Simulation summary

Compound	Symmetry	System	Functional	Remark	Result
CuLaO₃	Pm3̄m, no. 221	at 8 GPa	PBEsol+DMFT	-	largest lasting moment of a d shell in the paramagnet 0.089 μB; largest instantaneous moment of a d shell 0.942 μB; mass enhancement of the quasiparticles 1.290
AgAcTeO₆	P312, no. 149	-	rMS-RPBEl	-	formation energy -1.3 eV per atom
AlNiRhMn	Pmmm, no. 47	-	r²SCAN	-	lowest optical phonon at the zone centre (negative if imaginary) 147.8 cm⁻¹
PbZnCdSe₄	I4̄, no. 82	-	r²SCAN	-	hole mass (harmonic mean over directions) 0.210 m_e
HgSrBaGe	P4̄3m, no. 215	-	LDA	doubtful: it includes the strain energy of another functional's geometry	formation energy -0.5 eV per atom
Si₂CO₆	C2, no. 5	+1% biaxial strain in the (001) plane	PET-OMat-S (machine-learned potential)	-	volume 11 Å³ per atom
RuZrSr₂O₆	Fm3̄m, no. 225	-	MACE-MPA-0 (machine-learned potential)	-	bulk modulus 158 GPa
PbGaIO₆	P312, no. 149	-	HSE	-	electron effective mass 0.46 electron masses
ScLuAl2O6	P-3m1	-	SevenNet-l3i5+D3(BJ) (machine-learned potential)	-	volume 11 Å³ per atom
NiPd₂Ta	I4/mmm, no. 139	-	HSE	without LO-TO splitting	highest zone-center phonon 245 cm⁻¹
Bi₂Ca₂SrBaO	I4mm, no. 107	-	GGA-PBEsol	-	shear modulus (Hill average) 26.66 GPa; Young's modulus (Hill average) 65.75 GPa; elastic constant C11 82.70 GPa; elastic constant C12 31.68 GPa; elastic constant C13 21.63 GPa
Ag₂CaS₂	P3̄m1, no. 164	-	GGA-PBEsol	-	bulk modulus 71 GPa
C₃H₁₂BN	R3m, no. 160	-	PBEsol+D3(BJ)	-	calculated smallest direct gap 6.512 eV
Ni₂PdRuB₂	Fmm2, no. 42	-	SCAN	doubtful: the average over energy may be far from the value at the Fermi level itself, and can even change the other way	density of states within about 0.2 eV of the Fermi level 0.482 states/eV per atom
C₆H₁₄Cl₂N₂O₂Zn	P1̄, no. 2	at 3 GPa	HSE06+D3(BJ)	-	calculated smallest direct gap 5.681 eV
2H-NiBaO₃	P6₃/mmc, no. 194	+2% biaxial strain in the (11-20) plane	HSE	-	calculated smallest direct gap 3.246 eV; energy relative to the unstrained cell 6.763 meV/atom; mean in-plane stress, positive in tension 4.229 GPa
Hf2CoAl3	P63/mmc	-	HSE	-	density of states within about 0.4 eV of the Fermi level 0.436 states/eV per atom; spin polarisation near the Fermi level 15.00 %; largest spin moment on one atom 1.842 μB
Tl₅Ti₄Sc	P4/mmm, no. 123	-	TM	doubtful: the cells may be in different spin or electronic states, so their differences needn't come from the stated change	density of states within about 0.2 eV of the Fermi level 0.764 states/eV per atom
ZnCu₂Ba₂O₂S₂	I4/mmm, no. 139	-	GGA-PBEsol	-	lowest optical phonon at the zone centre (negative if imaginary) 58.90 cm⁻¹
ordered PbCd₀.₅Zn₀.₅Se₂	Pm, no. 6	at 2 GPa	HSE	-	calculated smallest direct gap 2.317 eV
NiPd₄	R3̄m, no. 166	spins alternating (0001) planes	GGA-PBEsol	-	magnetic moment 0.0 μB per atom
CuAg₂Li₃	Amm2, no. 38	-2% biaxial strain in the (001) plane	HSE	-	density of states within about 0.2 eV of the Fermi level 0.267 states/eV per atom
Bi₃Rh₄Ti₄As	P4̄3m, no. 215	-	HSE	-	calculated band gap 1.3 eV
W₂B₃	Imm2, no. 44	-	vdW-DF-C09	-	density of states within about 0.2 eV of the Fermi level 0.265 states/eV per atom